Calculations on an In atom (bonded to 5 O at 2.05 to 2.23 Å) in underdense amorphous InGaZnO4 of density 5.24 g/cm³ (defect-free quenched configuration #1) with r2SCAN with semicore states (remark: such values missed their lab check, which had only other elements; a learned potential made the glass) yield a quadrupole coupling C_Q of ¹¹⁵In of 220 MHz.